Computed values

an individual Cu ad-atom on Cu(100) whose topmost layer has one in four atoms replaced by Mg was studied in PBEsol (remark: not checked against measurements; the adatom is metastable, as it's lower once it enters or rearranges the surface; the added element's arrangement is assumed), where its hopping diffusion barrier in the easiest direction equals 0.598 eV and its barrier for exchange with a surface atom equals 0.392 eV.